First-principles data

When Cr2Ni3Rh4 (C2/m) is calculated with r²SCAN + SOC, the magnetic anisotropy constant is 0.12 MJ/m³ and the magnetic anisotropy energy is 0.017 meV per magnetic atom.

When CaCoBN (P4/nmm) is calculated with r²SCAN + SOC, the magnetic anisotropy constant is 0.80 MJ/m³ and the magnetic anisotropy energy is 0.24 meV per magnetic atom.

When Mn2Ge (I4/mmm) is calculated with r²SCAN + SOC, the magnetic anisotropy constant is 0.44 MJ/m³, the magnetic anisotropy energy is 0.061 meV per magnetic atom, the magnetic anisotropy field is 1.5 T, the magnetic hardness parameter is 1.03 and the bound on the energy product is 103 kJ/m³.

When Cr3Co13 (Amm2) is calculated with r²SCAN + SOC, the magnetic anisotropy constant is 0.028 MJ/m³ and the magnetic anisotropy energy is 0.0019 meV per magnetic atom.

We ran r²SCAN + SOC on Mn3V3Se8 (R-3m) and found that its magnetic anisotropy constant is 0.55 MJ/m³, its magnetic anisotropy energy is 0.18 meV per magnetic atom, its magnetic anisotropy field is 1.8 T, its magnetic hardness parameter is 1.10 and its bound on the energy product is 115 kJ/m³.

We ran r²SCAN + SOC on Mn6ZnGe6 (P6/mmm) and found that its magnetic anisotropy constant is 0.33 MJ/m³, its magnetic anisotropy energy is 0.064 meV per magnetic atom, its magnetic anisotropy field is 0.90 T, its magnetic hardness parameter is 0.70 and its bound on the energy product is 167 kJ/m³.

We ran r²SCAN + SOC on Mo3Fe (Cmmm) and found that its magnetic anisotropy constant is 0.60 MJ/m³ and its magnetic anisotropy energy is 0.22 meV per magnetic atom.

When Sc4Co3Zn (P4/mmm) is calculated with r²SCAN + SOC, the magnetic anisotropy constant is -0.032 MJ/m³ and the magnetic anisotropy energy is -0.0088 meV per magnetic atom.